La3Si2C2 in #139, (100)-oriented surface, d_slab = 9.5 Å | PBEsol | surface energy 1.31 J/m2
Sc2Pt4AlGe in #38, Ir-for-Pt substitution (Ir_Pt) (next to 1 Al, 2 Ge, 4 Pt and 4 Sc), 1-in-12 replacement | rev-vdW-DF2 | density of states within about 0.4 eV of the Fermi level 0.360 states/eV per atom
WMo3Se7Te in #156, Bi-for-W substitution (Bi_W), 1-in-4 replacement | r2SCAN+D3(BJ) | lattice constant a 3.382 Å | lattice constant c 26.13 Å | mean distance from the doped site to its 6 nearest neighbours 2.733 Å | change in volume per atom 2.524 %
WC-type HfS, (11-20)-oriented surface, d_slab = 6.7 Å | HSE06 (remark: doubtful: it includes the strain energy of another functional's geometry) | surface energy 2.00 J/m2
Nb6PdGa in Pm-3, Si substituting for Ga, 1 in 4 | BEEF-vdW | density of states within about 0.4 eV of the Fermi level 1.231 states/eV per atom
ordered In0.5Al0.5S in #46, (010)-oriented surface, d_slab = 13.5 Å | HSE06 | mean distance to the nearest neighbour 2.350 Å | distance between the film's outermost nuclei 12.00 Å | shortest distance between two atoms 2.131 Å
hexagonal perovskite BaNiO3, Nb-for-Ni substitution (Nb_Ni), 1-in-6 replacement | r²SCAN | lattice constant a 5.703 Å | lattice constant c 4.852 Å | mean distance from the doped site to its 6 nearest neighbours 1.991 Å | change in volume per atom 3.467 %
Hf4ZrS8Te2, neutral Zr-on-Hf antisite (Zr_Hf) (5-fold site) in a sheet, simulation box of 30 atoms | MS0 | electron affinity 4.97 eV